{"compound": "Li₂SiTe₃(110)", "space_group": "Cc", "method": "r2SCAN meta-GGA", "specific surface energy [J/m^2]": 0.25}
{"compound": "Ta₂WGa₂(211)", "space_group": "P4/mbm", "method": "r2SCAN meta-GGA", "specific surface energy [J/m^2]": 2.16}
{"compound": "Ba2AgZn3", "space_group": "Fmmm", "system": "(110) surface", "method": "r2SCAN meta-GGA", "specific surface energy [J/m^2]": 0.57}
{"compound": "CaPd₃Sn₂(100)", "space_group": "C2/m", "method": "r2SCAN meta-GGA", "specific surface energy [J/m^2]": 0.90}
{"compound": "LaScAu", "space_group": "P4/nmm", "system": "(113) surface", "method": "r²SCAN+rVV10", "specific surface energy [J/m^2]": 1.34}
{"compound": "La₃ZnO(010)", "space_group": "Imma", "method": "r2SCAN meta-GGA", "specific surface energy [J/m^2]": 0.88}
{"compound": "Mg₃Al₁₄O₂₄(310)", "space_group": "Cm", "method": "r2SCAN meta-GGA", "specific surface energy [J/m^2]": 1.64}
{"compound": "Na₃AlP₂(121)", "space_group": "Ibam", "method": "r²SCAN+rVV10", "specific surface energy [J/m^2]": 0.53}
{"compound": "CaY₅In₃(101̄0)", "space_group": "P6₃/mcm", "method": "r2SCAN meta-GGA", "specific surface energy [J/m^2]": 0.94}
{"compound": "ZnBeTe2", "space_group": "P-4m2", "system": "(210) surface", "method": "r2SCAN meta-GGA", "specific surface energy [J/m^2]": 0.52}
{"compound": "Be₂SnGeP₄(121)", "space_group": "I4̄", "method": "r²SCAN+rVV10", "specific surface energy [J/m^2]": 1.26}
{"compound": "V5Si3N", "space_group": "P63/mcm", "system": "(10-12) surface", "method": "r2SCAN meta-GGA", "specific surface energy [J/m^2]": 2.42}
{"compound": "Ca₈Mg₈(NO₄)(AsO₄)₇F₈(100)", "space_group": "C2", "method": "r2SCAN meta-GGA", "specific surface energy [J/m^2]": 1.05}
{"compound": "WSi₁₅N₃₂(022̄1)", "space_group": "R3̄", "method": "r2SCAN meta-GGA", "specific surface energy [J/m^2]": 2.18}
{"compound": "Fe4CoAl2", "space_group": "R-3m", "system": "(10-17) surface", "method": "r2SCAN meta-GGA", "specific surface energy [J/m^2]": 2.21}
{"compound": "Ta₃Te₂(001)", "space_group": "I4/mmm", "method": "r²SCAN+D4", "specific surface energy [J/m^2]": 0.19}